Task: estimate the PBE+D3(BJ) result for BiCl₁₂Cs₄Nb (R-3m).
Answer: computed lowest direct band-gap energy E_dir 0.476 eV